formula  space group  case  functional  result
hexagonal PdIrV  P63/mmc, no. 194  on the lattice of VIrCo  r2SCAN  ⟨dNN⟩ 2.425 Å; average distance from the Pd site to its 11 nearest neighbors 2.568 Å
RbLi2ScAs2  P-3m1  on the lattice of RbLi2ScSb2  HSE06  ⟨dNN⟩ 2.942 Å; average distance from the As site to its 3 nearest neighbors 2.666 Å